First-principles data

Formula	Space group	Case	Functional	Result
black phosphorus	Cmce, no. 64	-	PBEsol+D3(BJ)	average DOS within approximately ±0.4 eV of the Fermi level 0.081 states/eV per atom
SrMg2AuAg	Fmm2	-	r2SCAN+SOC	average DOS within approximately ±0.4 eV of the Fermi level 0.471 states/eV per atom
Pb3Sn	P-4m2, no. 115	-	SG4	average DOS within approximately ±0.4 eV of the Fermi level 0.257 states/eV per atom; ΔE_mix vs. Fd-3m Sn and Fd-3m Pb 19.44 meV atom⁻¹
Sn2Ti3S5Se5	P3m1, no. 156	-	r2SCAN+D3(BJ)	average DOS within approximately ±0.4 eV of the Fermi level 0.222 states/eV per atom
Hg2ZnAu6Pt3	Cmm2, no. 35	+2% biaxial strain in (100), no Poisson relaxation	GAM	average DOS within approximately ±0.4 eV of the Fermi level 0.342 states/eV per atom; energy relative to the unstrained structure 8.438 meV atom⁻¹; mean biaxial stress (tension positive) 3.787 GPa
Ti4S5Te3	P3m1	+2.4% uniaxial strain along [11-20], other dimensions held	MS1	average DOS within approximately ±0.4 eV of the Fermi level 0.452 states/eV per atom
VPd	P4/nmm	-	optPBE-vdW	average DOS within approximately ±0.4 eV of the Fermi level 1.096 states/eV per atom
AgCu4	C2/m, no. 12	-	AM05	average DOS within approximately ±0.4 eV of the Fermi level 0.299 states/eV per atom